First-principles data

* Na2FeNS (I212121): r2SCAN density 3.03 g/cm³, energy above competing phases 250 meV/atom, cohesive energy 3.48 eV/atom
* orthorhombic lithium manganese(III) oxide (Pnma): r2SCAN+U density 4.28 g/cm³, energy above competing phases 22 meV/atom; vs lab value: LiMnO2 (orthorhombic, Pmmn): density = 4.2 g/cm³
* KNa2P (Fm-3m): r2SCAN density 2.10 g/cm³, energy above competing phases 25 meV/atom, cohesive energy 2.02 eV/atom
* Co3(BO3)2 (R3c): r2SCAN density 4.22 g/cm³, energy above competing phases 85 meV/atom, cohesive energy 5.72 eV/atom
* Cu3TaTe4 (P-43m): PBE density 6.74 g/cm³, energy above competing phases -83 meV/atom, cohesive energy 3.81 eV/atom
* cubic barium scandium fluoride BaSc2F8 (Fm-3m): LDA density 2.27 g/cm³
* Ta6Fe2Ni (I4/mcm): r2SCAN density 14.94 g/cm³, energy above competing phases 48 meV/atom, cohesive energy 6.94 eV/atom, states at Fermi level 0.76 per eV per atom
* Pd6Ag2B (P-3m1): r2SCAN density 10.83 g/cm³, cohesive energy 4.24 eV/atom, states at Fermi level 0.30 per eV per atom
* orthorhombic BiMn2O2(PO4) (Cmcm): r2SCAN+U density 5.54 g/cm³
* ReCo2Pd2 (I4/mmm): r2SCAN density 12.79 g/cm³, energy above competing phases 124 meV/atom, cohesive energy 4.94 eV/atom, states at Fermi level 0.80 per eV per atom
* monoclinic strontium iron selenide Sr7Fe2Se10 (C2/m): r2SCAN density 4.54 g/cm³, cohesive energy 4.27 eV/atom
* hexagonal potassium nickel oxide KNiO3 (P6_3/mmc): r2SCAN density 3.54 g/cm³, cohesive energy 3.80 eV/atom, states at Fermi level 0.67 per eV per atom
* rhombohedral vanadium molybdenum oxide VMoO3 (R3c): r2SCAN+U+rVV10 density 5.90 g/cm³, energy above competing phases 14 meV/atom
* triclinic zinc phosphorus trisulfide (P-1): r2SCAN+rVV10 density 3.05 g/cm³, energy above competing phases 1 meV/atom, cohesive energy 3.42 eV/atom; vs lab value: Zn2P2S6 (monoclinic, C2/m): density = 3.18 g/cm³
* rhombohedral TlI3Cl6 (R-3): r2SCAN density 3.30 g/cm³, energy above competing phases 42 meV/atom, cohesive energy 1.80 eV/atom
* monoclinic gadolinium oxyfluoride (Cm): r2SCAN density 5.36 g/cm³, energy above competing phases 171 meV/atom, cohesive energy 6.52 eV/atom; vs lab value: GdOF (phase not stated): density = 7.67 g/cm³
* Cs2V2ClF5 (Amm2): r2SCAN+U density 4.01 g/cm³, energy above competing phases 55 meV/atom
* ErFe4P2 (P42/mnm), no spin: r2SCAN density 8.82 g/cm³, states at Fermi level 1.238 per eV per atom
* triclinic iron titanium oxide Fe3TiO6 (P1): r2SCAN+U density 4.99 g/cm³, energy above competing phases 34 meV/atom
* Th6FeGe3 (Immm): r2SCAN density 10.50 g/cm³, energy above competing phases 96 meV/atom, cohesive energy 5.67 eV/atom, states at Fermi level 0.89 per eV per atom
* trigonal yttrium platinum telluride Y2PtTe3 (P3m1): PBE density 6.16 g/cm³, energy above competing phases 36 meV/atom, cohesive energy 4.75 eV/atom
* KFePdF6 (Imma): r2SCAN+U density 3.62 g/cm³
* MnSe2O5 (C2/c): r2SCAN+U density 4.27 g/cm³; vs lab value: MnSe2O5 (ZnSe2O5 type, Pbcn): density = 4.2 g/cm³ (single crystal)
* orthorhombic phosphorus oxynitride (Pmn2_1): r2SCAN density 3.52 g/cm³, energy above competing phases 244 meV/atom, cohesive energy 4.71 eV/atom